First-principles data

SnNi<sub>2</sub>AuIn<sub>2</sub> (Cmmm) by r2SCAN => ΔH<sub>f</sub> -0.17 eV per atom